With DFT (PBE), we obtain for a neutral V_As center in AsB2Sb in P-4m2, #115 (32-atom supercell) (remark: doubtful) a net spin magnetisation per cell of 0.999 μ_B.
With DFT (PBEsol), we obtain for a neutral V_P center in Al3InP4 in P-43m, #215 (32-atom supercell) (remark: doubtful) a net spin magnetisation per cell of 1 μ_B.
Calculations on a neutral Al interstitial in MnZnAl4Te8 in P1 (28-atom cell) with DFT (PBEsol) yield a net spin magnetisation per cell of 9 μ_B and a largest local magnetic moment (spin contribution) of 3.948 μ_B.
Calculations on a neutral Cl vacancy (3-fold site) in cotunnite (PbCl2) in Pnma (24-atom cell) with DFT (PBEsol) yield a net spin magnetisation per cell of 1 μ_B and a largest local magnetic moment (spin contribution) of 0.170 μ_B.